First-principles data

r2SCAN+rVV10 predicts that the initially bare (110) surface of RuO₂ after replacing 3.4 O per nm² with 2 Cl each (lateral cell area of 1.18 nm²) (remark: from a provisional projection; its electronic state is in doubt) has an initial-state average ICOHP of the back bonds to O left unbroken, for surface Ru that gains 1 added Cl neighbors of -4.05 eV and a bond-averaged ICOHP for intact back bonds from surface Ru with 1 added Cl to neighboring O, after modification of -4.00 eV.

transition-state theory on rev-vdW-DF2//r2SCAN+rVV10 gives the reaction HfI4 → HfI3* + I* at a full inhibitor layer of acetic acid (bound by AcOH → C2H3O2* + ½ H2; 6.7 per nm²) on clean Cu(111) surface (at a gas pressure of 10 Pa, in a 1.48 nm² simulation cell) (remark: not checked against measurements; a higher saddle may lie on the way; from a constrained structure, not a true saddle; the inhibitors move aside, over an unknown barrier; the top may be a constrained point on the way into the layer; with estimated vibrations) a log10(net TOF / s⁻¹) at 150 °C, without competing reactions of -8.1, a log10(net TOF / s⁻¹) at 250 °C, without competing reactions of -6.9 and a log10(net TOF / s⁻¹) at 350 °C, without competing reactions of -6.1.

DLPNO-CCSD(T)/CBS//B3LYP-D4 plus ωB97M-V/SMD solvation with no outer waters and a literature proton hydration energy gives the solution equilibrium C₆H₁₅NO₃ ⇄ C₆H₁₄NO₃⁻ + H⁺ (solvent: water) (ligand, in any protonation state: triethanolamine) (remark: the same calculation in ωB97M-V/SMD missed its lab check; the method's mean absolute error on like measurements is 3.2 log units) an acid dissociation exponent at 25 °C of 22.0.

r2SCAN+rVV10 predicts that silicon-doped tetragonal-phase Hf₀.₅Zr₀.₅O₂ (P42/nmc), doping level 18.8% of cation sites (zero stress, one Hf₁₃Zr₁₃Si₆O₆₄ special quasirandom structure (SQS)) (remark: the tetragonal cell is distorted, and is tetragonal only on average; the cell is held, and may deform if free) has a ⟨Z*⟩ of Si of 3.96 e, a ⟨Z*⟩ of Hf of 5.16 e, a ⟨Z*⟩ of Zr of 5.25 e and a ⟨Z*⟩ of O of -2.49 e.

RPBE on rescaled r2SCAN geometries gives a substrate-free layer, 0.92 nm thick, parallel to the (111) plane of cubic Al in No. 225 (4 monolayers, 300 K, transport along [10-1]) (remark: not checked against measurements) a ballistic conductance per unit width of 16.0 G₀/nm, a conductance per unit cross-section in the ballistic limit of 1.32 ×10¹⁵ S/m², a ballistic G/A as a fraction of the bulk value of 0.917 and a conductivity ratio σ/σ_bulk assuming equal, constant relaxation times of 0.744.

r2SCAN + Landauer transport predicts that the W(110)/Cu(111) (bcc/fcc) contact with an interlayer of 7 F atoms per nm² (bottom layer named first, 14:18 surface-cell coincidence, residual strain ≤ 1.3%, close-packed rows at 6° to those of the preceding crystal) (remark: this method missed its lab check on sharp joins of pure metals; an idealized interface; a lower structure may exist) has an area-specific resistance of 2.19 fΩ m², an average electron reflection coefficient, incident from the bottom W of 61.9 %, an average probability that an electron coming from the upper Cu is reflected of 72.5 % and a Landauer conductance per unit cross-sectional area of 0.3066 ×10¹⁵ S/m².

scalar-relativistic r2SCAN gives an isolated neutral S–Xe atom pair (zero of energy at infinitely separated atoms, lowest electronic state obtained) (remark: not checked against measurements) a V(r = 1.2 Å) of 78.17 eV, a V(r = 1.3 Å) of 52.75 eV, a V(r = 1.4 Å) of 35.03 eV, a V(r = 1.5 Å) of 22.91 eV, a V(r = 1.6 Å) of 14.77 eV and a V(r = 1.8 Å) of 5.836 eV.

ωB97M-V//r2SCAN+rVV10 gives EtI adsorbed on hydroxylated monoclinic HfO2(-111), with 2.3 terminal OH and 2.3 bridging OH per nm² (undissociated, 0.76 molecules/nm²) (remark: not checked against measurements) an adsorption energy E_ads (negative = exothermic) of -0.86 eV.

binary-encounter-Bethe (BEB) theory on Hartree-Fock orbitals with an ωB97M-V threshold predicts that gaseous GeF4(PH3) (name: tetrafluoro(phosphine)germanium) (remark: not checked against measurements) has a total electron-impact ionization cross section at 100 eV of 9.84 Å², a total electron-impact ionization cross section at 200 eV of 8.65 Å², a total electron-impact ionization cross section at 500 eV of 5.53 Å² and a total electron-impact ionization cross section at 1000 eV of 3.47 Å².

transition-state theory on ωB97M-V//r2SCAN+rVV10 gives the reaction C5H15N2Si* + H* → CH4 + C4H12N2Si* at a full inhibitor layer of tris(dimethylamino)(methyl)silane (bound by SiMe(NMe2)3 + H* → SiC5H15N2* + C2H7N; 1.4 per nm²) on a-SiO₂ with an OH site density of 4.1 sites/nm² (lateral cell area: 1.45 nm²) (remark: r2SCAN+rVV10 missed its lab check on layers' densities and losses; one patch of a glass that a learned potential made; the saddle may be that of another motion; the slab has a lower form) a log10(net TOF / s⁻¹) at 150 °C, without competing reactions of -18.6, a log10(net TOF / s⁻¹) at 250 °C, without competing reactions of -12.3, a log10(net TOF / s⁻¹) at 350 °C, without competing reactions of -8.1 and a log10(net TOF / s⁻¹) at 450 °C, without competing reactions of -5.0.

LC-ωPBE-D3(BJ)/SMD//B3LYP-D4 predicts that Si-N bond breaking by 2 HF (aqueous, Si3N4 cluster model Si(NHSiH₃)₂F-NHSiH₃) (reactants plus 3 explicit H2O, preformed etchant complex conc. 1 M, associative mechanism) (remark: this method missed its lab check) has a Gibbs free energy of the reactant complex relative to the separated reactants at 25 °C of 37.3 kJ/mol, a relative Gibbs energy of TS1 (Si-F formation, 25 °C, separated reactants taken as zero) of 50.7 kJ/mol, a free energy of intermediate 1 (adduct) at 25 °C with respect to the separated reactants of -4.0 kJ/mol, a relative Gibbs energy of the adduct INT2 (25 °C, separated reactants as zero) of 2.9 kJ/mol, a ΔG(isolated reactants → transition state 2) for cleavage of the Si–N bond at 25 °C of 23.3 kJ/mol and a Gibbs free energy change from the separated reactants to the product complex at 25 °C of -51.2 kJ/mol.

r2SCAN+rVV10 predicts that initially bare anatase TiO2(101), after replacing 3.4 O per nm² by 2 Cl each (1.16 nm² cell) has an avg. Bader partial charge prior to modification, surface Ti binding 1 added Cl of 2.32 e, a mean net atomic charge (Bader) after modification, surface Ti with 1 added Cl neighbours of 2.30 e, a dbb(Ti–O), mean over intact back bonds, before modification, surface Ti bonded to 1 added Cl of 1.963 Å and a ⟨d(Ti–O)⟩ of the intact back bonds after modification for surface Ti bonded to 1 of the added Cl atoms of 1.938 Å.

RPBE//PBE0-D3(BJ) predicts that the gas-phase reaction CH2CHOH → CH2CO + H2 (remark: the same calculation in ωB97M-V missed its lab check on main-group barriers) has an enthalpy barrier at 298 K for one step of 308.6 kJ/mol.

r2SCAN+rVV10//rev-vdW-DF2 gives the splitting of surface-bound CO₂ into surface-bound CO and one oxygen adatom on the nickel/silicon-terminated (010) face of NiSi (b the shortest axis, c the longest) (remark: the same calculation in rev-vdW-DF2 missed its lab check) an energy barrier for the surface reaction from the adsorbed initial state of 0.64 eV and a transition-state energy relative to the gas-phase reactant of -0.67 eV.

B2GP-PLYP-D3(BJ)//ωB97X-D3(BJ) predicts that electron-impact ion-pair formation from gas-phase NCl₂ giving NCl⁺ and Cl⁻ (remark: not checked against measurements) has a thermochemical reaction threshold ΔE(0 K) of 9.18 eV.

DFT-PBEsol predicts that wurtzite-structure AlN with 16.7% of its cation sites occupied by La (zero stress, one Al₄₀La₈N₄₈ special quasirandom structure (SQS)) has an ε⊥(0) relative to c at fixed strain of 11.90 and a low-frequency dielectric constant for E ∥ c, clamped cell of 14.01.